DFT results

monoclinic HfO2(001) sandwiched between Ti3AlC(001) electrodes, Al atom (bonded to 8 Ti at 2.79 to 3.01 Å and 1 Hf at 3.12 Å; in the electrode's outer plane) in a stack / PBEsol ΔSCF on r²SCAN geometries (remark: atoms' shifts narrowly missed their lab check; one small model of the interface; the stack's own moments are left out) / Al 2p binding energy relative to the Fermi level, calibrated to one measured line: 72.40 eV